Computed values

DD-PBE0 on HSE06 geometries gives substitutional Si on the Al site complexed with substitutional C on the N site in wurtzite aluminium nitride [P6₃mc, #186] (charge +1, spin 1/2, about Cs symmetry, nucleus: Al with 3 N at 1.87 to 1.91 Å and 1 C at 1.99 Å, 1.99 Å from the atom with the most spin, mean of 2 alike) a ²⁷Al quadrupolar coupling constant of 3.81 MHz and a site spin magnetisation (Voronoi-cell integration) of 0.012 electrons.
HSE06 gives Al on Ga's site next to Mg on Ga's site in beta-Ga2O3 [C2/m] (charge +1, spin 1, on the Ga site with 6 O at a mean 2.00 Å and the Ga site with 6 O at a mean 2.00 Å, about C1 symmetry, nucleus: Al with 6 O at 1.88 to 2.00 Å, part of the defect, 4.9 Å from the atom with the most spin) a ²⁷Al quadrupolar coupling constant of 4.68 MHz, a ηQ of 0.16, a site spin magnetisation (Voronoi-cell integration) of -0.007 electrons, a spin-up minus spin-down s occupation in the atom's PAW sphere of -0.002 electrons, a p-orbital spin population in the atom's PAW sphere of -0.004 electrons and a d-projected spin magnetization within the atom's PAW sphere of -0.002 electrons.
PBEsol on HSE06 geometries gives substitutional Cl on the O site complexed with substitutional Al on the Zr site in monoclinic zirconium(IV) oxide [P2₁/c, #14] (charge +1, spin 1/2, on the O site with 3 Zr at a mean 2.09 Å, about C1 symmetry, nucleus: Al with 5 O at 1.81 to 2.04 Å and 1 Cl at 2.31 Å, part of the defect, 3.16 Å from the atom with the most spin) (remark: this charge is never the stable one) a ²⁷Al quadrupolar coupling constant of -4.07 MHz and a site spin magnetisation (Voronoi-cell integration) of -0.001 electrons.
PBEsol on HSE06 geometries gives substitutional N on the O site complexed with substitutional Mg on the Al site in θ-aluminum(III) oxide [C2/m, #12] (charge +1, spin 1/2, on the O site with 3 Al at a mean 1.83 Å and the Al site with 6 O at a mean 1.93 Å, about C1 symmetry, nucleus: Al with 3 O at 1.72 to 1.76 Å and 1 N at 1.91 Å, 1.91 Å from the atom with the most spin) a ²⁷Al quadrupolar coupling constant of 8.58 MHz and a site spin magnetisation (Voronoi-cell integration) of 0.005 electrons.
PBEsol on HSE06 geometries predicts that the Na interstitial complexed with substitutional Al on the Si site in α-quartz silicon(IV) oxide (charge +1, spin 1/2, about C1 symmetry, nucleus: Al with 4 O at 1.68 to 1.81 Å, part of the defect, 1.81 Å from the atom with the most spin) (remark: HSE06, which gave the structure, may spread the hole too far) has a ²⁷Al quadrupolar coupling constant of 11.6 MHz and a site spin magnetisation (Voronoi-cell integration) of -0.008 electrons.
HSE06 gives substitutional Li on the Ga site complexed with substitutional Al on the Ga site in hexagonal gallium mononitride (charge 0, spin 1, about C1 symmetry, nucleus: Al with 4 N at 1.84 to 1.92 Å, part of the defect, 3.86 Å from the atom with the most spin) a ²⁷Al quadrupolar coupling constant of -5.30 MHz, a ηQ of 0.37, a site spin magnetisation (Voronoi-cell integration) of -0.001 electrons and a p-orbital spin population in the atom's PAW sphere of -0.001 electrons.
HSE06 predicts that Al on Si's site next to N on O's site in HfSiO4 [I41/amd] (charge +3, spin 1/2, about C1 symmetry, nucleus: Al with 4 O at 1.70 to 1.81 Å, part of the defect, 2.91 Å from the atom with the most spin) has a ²⁷Al quadrupolar coupling constant of -13.9 MHz, a ηQ of 0.68 and a site spin magnetisation (Voronoi-cell integration) of 0.000 electrons.